First-principles data

CH$_{3}$NCH$_{2}$–MoSi$_{2}$(110) adsorption system (tetragonal substrate, molybdenum/silicon surface termination) by RPBE//rev-vdW-DF2 (remark: the same calculation in rev-vdW-DF2 missed its lab check on binding energies) -> harmonic free energy of adsorption at 10 Pa and 200 °C 0.37 eV, harmonic free energy of adsorption at 10 Pa and 300 °C 0.65 eV, harmonic free energy of adsorption at 10 Pa and 400 °C 0.93 eV
SiCl$_{3}$F adsorbed on CoSi(100) exposing both Co and Si atoms by rev-vdW-DF2 (remark: this method missed its lab check on binding energies) -> harmonic free energy of adsorption at 10 Pa and 200 °C 0.65 eV, harmonic free energy of adsorption at 10 Pa and 300 °C 0.89 eV, harmonic free energy of adsorption at 10 Pa and 400 °C 1.14 eV
CH$_{2}$CCCCH$_{2}$ on the Sc/Si-terminated ScSi(010) surface (c < a < b setting) by r²SCAN+rVV10//rev-vdW-DF2 (remark: the same calculation in rev-vdW-DF2 missed its lab check on binding energies) -> harmonic free energy of adsorption at 10 Pa and 200 °C -2.29 eV, harmonic free energy of adsorption at 10 Pa and 300 °C -2.01 eV, harmonic free energy of adsorption at 10 Pa and 400 °C -1.73 eV
cyclic surface species [CH$_{2}$CH$_{2}$CH$_{2}$CH$_{2}$CHCH] on the Al termination of RuAl(100) by rev-vdW-DF2 (remark: this method missed its lab check on binding energies) -> harmonic free energy of adsorption at 10 Pa and 200 °C 0.44 eV, harmonic free energy of adsorption at 10 Pa and 300 °C 0.71 eV, harmonic free energy of adsorption at 10 Pa and 400 °C 0.98 eV
Al(N(CH3)2)2Cl adsorbed on Al/Sc-terminated Al3Sc(111) by rev-vdW-DF2 (remark: this method missed its lab check on binding energies) -> harmonic free energy of adsorption at 10 Pa and 200 °C -0.60 eV, harmonic free energy of adsorption at 10 Pa and 300 °C -0.29 eV, harmonic free energy of adsorption at 10 Pa and 400 °C 0.02 eV
Si(CH$_{3}$)$_{3}$(OH)_ads on ruthenium (0001) by r²SCAN+rVV10//rev-vdW-DF2 (remark: the same calculation in rev-vdW-DF2 missed its lab check on binding energies) -> harmonic free energy of adsorption at 10 Pa and 200 °C 0.13 eV, harmonic free energy of adsorption at 10 Pa and 300 °C 0.38 eV, harmonic free energy of adsorption at 10 Pa and 400 °C 0.62 eV
fluorine adatom on the (111) surface of rhodium by RPBE//rev-vdW-DF2 (remark: the same calculation in rev-vdW-DF2 missed its lab check on binding energies) -> harmonic free energy of adsorption at 10 Pa and 200 °C -2.25 eV, harmonic free energy of adsorption at 10 Pa and 300 °C -2.04 eV, harmonic free energy of adsorption at 10 Pa and 400 °C -1.84 eV
MoOCl$_{4}$_ads on molybdenum (321) by rev-vdW-DF2 (remark: this method missed its lab check on binding energies) -> harmonic free energy of adsorption at 10 Pa and 200 °C -5.48 eV, harmonic free energy of adsorption at 10 Pa and 300 °C -5.20 eV, harmonic free energy of adsorption at 10 Pa and 400 °C -4.93 eV
SiO adsorbed on NiSi(111) exposing both Ni and Si atoms by r²SCAN+rVV10//rev-vdW-DF2 (remark: the same calculation in rev-vdW-DF2 missed its lab check on binding energies) -> harmonic free energy of adsorption at 10 Pa and 200 °C -2.54 eV, harmonic free energy of adsorption at 10 Pa and 300 °C -2.28 eV, harmonic free energy of adsorption at 10 Pa and 400 °C -2.02 eV
adsorbed SiBr$_{3}$N(CH$_{3}$)$_{2}$ on the Si termination of C49-TiSi$_{2}$(021) (indexed with a < c < b) by optB88-vdW//rev-vdW-DF2 (remark: the same calculation in rev-vdW-DF2 missed its lab check on binding energies) -> harmonic free energy of adsorption at 10 Pa and 200 °C 0.57 eV, harmonic free energy of adsorption at 10 Pa and 300 °C 0.86 eV, harmonic free energy of adsorption at 10 Pa and 400 °C 1.14 eV
surface-bound CH$_{3}$I on (001)-oriented, Mo/N-terminated beta-phase Mo$_{2}$N by r²SCAN+rVV10//rev-vdW-DF2 (remark: the same calculation in rev-vdW-DF2 missed its lab check on binding energies) -> harmonic free energy of adsorption at 10 Pa and 200 °C -0.13 eV, harmonic free energy of adsorption at 10 Pa and 300 °C 0.09 eV, harmonic free energy of adsorption at 10 Pa and 400 °C 0.30 eV
Ni(dmap)2 adsorbed on Al/Ni-terminated NiAl(110), dmap: 1-dimethylamino-2-propoxide by rev-vdW-DF2 (remark: this method missed its lab check on binding energies) -> harmonic free energy of adsorption at 10 Pa and 200 °C -0.65 eV, harmonic free energy of adsorption at 10 Pa and 300 °C -0.38 eV, harmonic free energy of adsorption at 10 Pa and 400 °C -0.11 eV